First-principles data

[r²SCAN] Zr2IrGa (P21/m, monoclinic), 193Ir Mössbauer resonance: Ir quadrupole splitting = 4.07 mm/s, EFG tensor eigenvalue V_zz for Ir = 26.4 ×10²¹ V/m², EFG asymmetry parameter η at the Ir site = 0.04
[r²SCAN] Ba5Au2Sb (I4/mcm, tetragonal): magnetic moment = 0.0 Bohr magnetons per atom
[r2SCAN+rVV10] RbLaHg2Br8 (P-1, triclinic): EFG tensor eigenvalue V_zz for Hg = -35.7 ×10²¹ V/m², EFG asymmetry parameter η at the Hg site = 0.29, Hg quadrupolar coupling magnitude = 334 MHz, highest Hg NQR frequency = 169 MHz
[r2SCAN+rVV10 shifted to the HSE06 gap] Ca5SbP2 (I4/mcm): calculated absorption onset energy minus bandgap = 0.39 eV, direct absorption edge (α = 10 μm⁻¹) = 1.45 eV, η_max of an ideal 0.5 μm thick solar cell (direct transitions only) = 18.9 %
[r2SCAN + SOC] MnSn2O2Br2 (C2/m): Mn orbital magnetic moment (spin quantization axis along [1 −0.04 0.30]) = 0.013 μB, Mn orbital magnetic moment (spin quantization axis along [0.28 0.04 1]) = 0.006 μB
[r²SCAN] Dy2Co7B3 (P6/mmm, hexagonal): percent spin polarization at the Fermi level excluding 4f moments = -42
[r²SCAN] LaPtCu2 (R3m, rhombohedral): EFG tensor eigenvalue V_zz for Pt = 24.8 ×10²¹ V/m², EFG asymmetry parameter η at the Pt site = 0.00
[r2SCAN + SOC] NiRh6Pt5 (Immm, orthorhombic): Ni orbital moment for magnetization along the b axis = 0.029 μB, m_L(Ni) with spins along the c direction = 0.043 μB